rhombohedral ordered GaTe0.5Se0.5 in #160; vdW-DF2 (remark: doubtful: it includes the strain energy of another functional's geometry); formation energy -0.39 eV atom⁻¹
hexagonal Zr3Ru3VSi2 in #189; r²SCAN (remark: doubtful: it includes the strain energy of another functional's geometry); formation energy -0.77 eV atom⁻¹
trigonal Hf3CN2 in #164; r²SCAN; formation energy -1.77 eV atom⁻¹
W2Ta2SeSTe6 in Pm; r²SCAN (remark: doubtful: it includes the strain energy of another functional's geometry); formation energy -0.33 eV atom⁻¹
cubic ordered Sn0.25Si0.75C in #215; PBEsol+D3(BJ); formation energy 0.06 eV atom⁻¹
tetragonal ordered NaTa0.5Nb0.5O3 in #83; r²SCAN (remark: doubtful: it includes the strain energy of another functional's geometry); formation energy -2.81 eV atom⁻¹
TiPtSe3Te, sheet; PBEsol; formation energy -0.66 eV atom⁻¹
Al3InP2As2 in Fmm2; PBEsol; formation energy -0.42 eV atom⁻¹
monoclinic HfSnS2Se2 in #10, 2D slab, 1 layer thick; PET-MAD-S 1.6 (machine-learned potential) (remark: doubtful: it includes the strain energy of another functional's geometry); formation energy -1.04 eV atom⁻¹
CdI2-type hafnium disulfide; LDA; formation energy -1.69 eV atom⁻¹
Ca3GeO in Imma; LDA (remark: doubtful: it includes the strain energy of another functional's geometry); formation energy -1.82 eV atom⁻¹
tetragonal CuSnO2 in #99, 2D slab, 1 layer thick; LDA (remark: doubtful: it includes the strain energy of another functional's geometry); formation energy -1.03 eV atom⁻¹
Sr2HfSnO6 in I4/m; PBE; formation energy -2.77 eV atom⁻¹
orthorhombic ordered Ge0.5Si0.5O2 in #20; revTPSS (remark: doubtful: it includes the strain energy of another functional's geometry); formation energy -2.15 eV atom⁻¹
Al6VGaO12 in R3; SCAN (remark: doubtful: it includes the strain energy of another functional's geometry); formation energy -3.14 eV atom⁻¹
TaRhS4, 2D slab; RPBE (remark: doubtful: it includes the strain energy of another functional's geometry); formation energy -0.74 eV atom⁻¹
cubic ordered Si0.875Ge0.125 in #215; r²SCAN; formation energy 0.01 eV atom⁻¹
orthorhombic Ti3Ni3Cd2Si in #38; LDA (remark: doubtful: it includes the strain energy of another functional's geometry); formation energy -0.35 eV atom⁻¹
SnGe5C6 in P31m; PBEsol; formation energy 0.45 eV atom⁻¹
orthorhombic MnFeB2 in #31; PBEsol; formation energy -0.51 eV atom⁻¹
monoclinic ordered Sn0.5Ge0.5Si4Pb in #8; PBE; formation energy 0.26 eV atom⁻¹
monoclinic ZrTiSn3Se10 in #8; r2SCAN+rVV10 (remark: doubtful: it includes the strain energy of another functional's geometry); formation energy -0.78 eV atom⁻¹
K4Na2MnCl8 in I4/mmm; r²SCAN; formation energy -2.05 eV atom⁻¹
fergusonite lutetium tantalate in #15; MACE-MPA-0 (machine-learned potential); formation energy -3.46 eV atom⁻¹